crystal	symmetry	system	theory	remark	net spin moment of the cell [μB]	largest spin moment on one atom [μB]
tetragonal ZnLaPO	P4/nmm	neutral missing P atom (V<sub>P</sub>), -2.4% biaxial strain in the (001) plane of the ordered structure, 32-atom supercell	WC	doubtful: a missing or small moment may come from starting with too little spin, or none	0.000	0.000